DFT results

4H-SiC in P6_3mc, point defect Co_C, 4H crystal with 1E20 cm-3 defects of charge +1, Co shifted off the k-type C site as in a vacancy-interstitial complex, carrier-phonon scattering omitted, orientation-averaged | r2SCAN + T-matrix and Boltzmann transport (remark: this method missed its lab check on dopants that give free carriers; the defect's scattering is probably a little low) | κ_lat at room temperature with the defect modeled as a pure force-constant perturbation 163 W m⁻¹ K⁻¹